Computed values

According to LAK on r2SCAN geometries, an O atom (bonded to 3 Ga; 2.68 Å from the defect) at an O vacancy holding one H (charge +1; as H on metal; the missing O was bonded to 2 Ga and 1 Zn; nearest metals Zn at 1.7 Å, Ga at 1.8 Å, Ga at 3.1 Å, Ga at 3.3 Å and Ga at 3.3 Å) in amorphous gallium zinc oxide with an atomic Ga:Zn ratio of 2:1 (remark: such values missed their lab check; a learned potential made the glass) has a C_Q(¹⁷O) of 5.83 MHz. At the ωB97M-V/SMD//B3LYP-D4 level, the aqueous cleavage of the Ge-O bond of Ge(OH)3-OSiH3 (a cluster model of SiGe's oxide) by F⁻ (no further explicit waters, etchant at 1 mol/L, associative path) (remark: this method missed its lab check; the change with temperature is unreliable; with so few waters the barrier may be far off) shows a Δ‡G at 80 °C (greatest increase from the reactants or any preceding local minimum) of 72.8 kJ mol⁻¹ and a common logarithm of the transition-state theory (TST) rate per bond per second in 1 molar etchant at 80 °C of 2.1. According to r2SCAN+rVV10, a shorted capacitor of polar (Pca21) Hf0.5Zr0.5O2 (001) between V-ended VN(111) electrodes (8 cation planes thick, ordered alloy, rock-salt VN strained to fit the film, abrupt single-domain model, polarization counted from cubic fluorite, polarized from bottom to top, with one O moved from the film's outermost layer into the electrode at the top interface, one per 79 Å², neutral cell, planes counted from the interface that the polarization points away from) (remark: not checked against measurements; an electrode reconstructed; the vacancy moved or changed its form; the defect may be spread over several sites) has an average Bader charge of the cations in cation plane 7 of 2.66 e and an average Bader charge of the cations in cation plane 8 of 2.18 e. At the r2SCAN level, Zr (P6₃/mmc) (in shear on (0001) along [1-100], other stresses relaxed) shows an interatomic distance of the Zr-Zr neighbours stretched most by the load at 15.8% strain in shear of 3.508 Å, an interatomic distance of the Zr-Zr neighbours stretched most by the load at 17.5% strain in shear of 3.559 Å, an interatomic distance of the Zr-Zr neighbours stretched most by the load at 19.2% strain in shear of 3.614 Å and an interatomic distance of the Zr-Zr neighbours stretched most by the load at 21% strain in shear of 3.684 Å. According to LAK with a full core hole on r2SCAN geometries, an O atom (neighbours Ga at 1.99 Å (which has 5 O), Ga at 2.00 Å (5 O), In at 2.22 Å (5 O), In at 2.27 Å (6 O)) in a-InGaZnO₄ (low density, 4.75 g/cc) (defect-free, quenched sample 5, 1 eV broadening, energy scale calibrated to ZnO's measured peak) (remark: not checked against measurements; a learned potential made the glass) has a σ_peak (O K-edge absorption, 1st of 3 peaks) of 1.09 Mb, a σ_peak (O K-edge, 2nd of 3 peaks) of 0.75 Mb and an oxygen K-edge X-ray absorption cross section at peak 3 of 3 of 0.89 Mb. At the r2SCAN + Landauer transport level, Ni solute at the fcc Al Σ3 (112)[11̄0] STGB (interstitial, 2.56 solute atoms per nm²) (remark: this method missed its lab check on pure metals' clean boundaries; the solute changed the boundary's structure; may not be converged) shows a ΔγGB (specific resistance change from the clean GB) of 0.142 fΩ m², a RA product of 0.480 fΩ m², a mean electron reflectivity of 40.5 % and a G/A (Landauer) of 0.8428 ×10¹⁵ S/m². According to r2SCAN+rVV10, strontium-doped Hf₀.₅Zr₀.₅O₂ in the polar Pca2_1 phase, Sr on 6.25% of cation sites with compensating V_O on 3.12% of O sites ((001) film at +2% biaxial strain, one quasi-random Hf15Zr15Sr2O62 cell, lowest unconstrained path found for polarization reversal in 32 formula units) has a transition-state cell volume normalized per cation site of 35.06 Å3 and a calculated band-gap energy (at the transition state) of 4.22 eV. At the LAK on r2SCAN geometries level, an O atom (bonded to 2 In and 2 Ga; to 2 In and 1 Ga without the defect; 2.73 Å from the defect) at interstitial H (charge -1; as H on metal; nearest metals Zn at 1.8 Å, In at 1.8 Å, In at 2.7 Å, Zn at 3.3 Å and Zn at 3.3 Å) in amorphous In-Ga-Zn oxide (In:Ga:Zn = 3:2:1) (remark: such values missed their lab check; a learned potential made the glass; usually not the lowest form at this charge; the sign means little, as η is near 1) shows a C_Q(¹⁷O) of -2.63 MHz. At the r2SCAN level, interstitial Ru in Ta4N3 (I4/mmm) (vacancy-ordered rock-salt structure) shows a Ru Bader charge of -1.42 e, an atomic magnetic moment of ruthenium of 0 μ_B, a trace of the relaxation volume tensor of 16.7 Å3 and a minimum Ru-Ta distance of 2.30 Å. According to rev-vdW-DF2, an ordered monolayer of the alkyne C20H38 (R-C≡CH → RCC* + ½ H2, R = octadecyl) on Pt(111) (clean surface) (4.28 molecules per nm², 2 per cell) (remark: not checked against measurements; includes a rearrangement of the surface) has a grafting energy per molecule from the vapour onto the ungrafted surface (favourable when negative) of -2.73 eV and a SAM formation energy per area vs the unfunctionalized surface and gas-phase precursor (favorable when negative) of -11.7 eV/nm². At the r2SCAN+rVV10 level, the surface obtained by adsorbing 10.9 HF per nm² on the bare (001) face of anatase TiO₂ (1.28 nm² cell) (remark: a rebuilt layer, which a real surface needn't reach; the starting surface has a lower form) shows a mean Bader charge before modification of surface Ti bonded to 1 F of the added atoms of 2.31 e, a mean net atomic charge (Bader) after modification, surface Ti with 1 added F neighbors of 2.38 e, a starting mean length of the surviving Ti–O back bonds at surface Ti to which 1 added F will be bonded of 1.945 Å and an average length of the unbroken Ti–O back bonds after surface modification, for surface Ti atoms with 1 added F attached of 1.920 Å. According to rev-vdW-DF2//r2SCAN+rVV10, the etch step *GaF + HF(g) → *GaF-F + H (on 1 O), where F is shared with Ga (HF splitting its H-F bond; once the site has reacted with 1 HF) on bare β-Ga₂O₃(010) slab (1.37 nm² cell) (remark: not checked against measurements; a surface atom is also pulled from its site; the surface is metastable, as it has a lower form) has an energy of reaction (infinitely separated reactants to product) of -1.03 eV.